Simulation summary

L12 Fe₃Ga (Pm-3m), uniaxial strain ε = -0.75% along [111] by DFT-HSE06 -> theoretical band gap 0.0 eV
cubic intermetallic ZrPt₇ (Fm-3m), uniaxial strain ε = -1.5% along [111] by EAM (force field) -> volume 16 Å³ per atom
C11b Cr₂Al, at a pressure of 6 GPa by PET-OMat-S (machine-learned potential) -> volume 12 Å³ per atom
cubic titanium indium oxide Ti₆In₂O (Fm-3m) by PBEsol0 (remark: doubtful) -> theoretical band gap 1.1 eV